DFT results

hybrid DFT (HSE06) predicts that AuCrSe4 [P2/m] has a calculated smallest direct band-gap energy E_g,dir of 1.38 eV and a calculated fundamental gap including spin–orbit effects of 0.60 eV. r2SCAN+U predicts that Ce2 F4 S1 [R-3m] has a calculated smallest direct band-gap energy E_g,dir of 1.86 eV. hybrid DFT (HSE06) predicts that La1 S6 Sc3 [P21/m] has a calculated smallest direct band-gap energy E_g,dir of 1.45 eV and a calculated fundamental gap including spin–orbit effects of 1.44 eV. hybrid DFT (HSE06) gives RbTiVS4 [Cm] a calculated smallest direct band-gap energy E_g,dir of 1.14 eV. DFT (r2SCAN) predicts that potassium tetrafluorogallate [Cmcm] has a calculated smallest direct band-gap energy E_g,dir of 6.72 eV. hybrid DFT (HSE06) gives Al2 Os3 Si3 [P-1] a calculated smallest direct band-gap energy E_g,dir of 1.13 eV, a calculated fundamental gap including spin–orbit effects of 1.10 eV and a calculated lowest direct energy gap with spin–orbit effects of 1.10 eV. r2SCAN+U+rVV10 predicts that InCrSbF6 [P1] has a calculated smallest direct band-gap energy E_g,dir of 2.57 eV and a calculated fundamental gap including spin–orbit effects of 2.43 eV. hybrid DFT (HSE06) predicts that Na2NpBr6 [P42/mnm] has a calculated smallest direct band-gap energy E_g,dir of 2.81 eV. hybrid DFT (HSE06) predicts that C6H5IO [P21/c] has a calculated smallest direct band-gap energy E_g,dir of 3.56 eV, a calculated fundamental gap including spin–orbit effects of 3.23 eV and a calculated lowest direct energy gap with spin–orbit effects of 3.53 eV. hybrid DFT (HSE06) gives C10H14Cl2N10O [P2/c] a calculated smallest direct band-gap energy E_g,dir of 4.45 eV and a calculated fundamental gap including spin–orbit effects of 4.45 eV. r2SCAN+U+rVV10 gives Br5 Hg1 Mn1 Rb1 [C2/c] a calculated smallest direct band-gap energy E_g,dir of 1.85 eV and a calculated fundamental gap including spin–orbit effects of 1.82 eV. r2SCAN+rVV10 predicts that Tl2HgTcCl8 [P-1] has a calculated smallest direct band-gap energy E_g,dir of 1.91 eV and a calculated fundamental gap including spin–orbit effects of 1.82 eV.